Computed values

compound	space group	method	bulk modulus B [GPa]
cubic Sc$_{2}$NiIr	Fm-3m	DFT (r2SCAN)	147
C10H10Ag3N3O12S2	Pc	r2SCAN+rVV10	28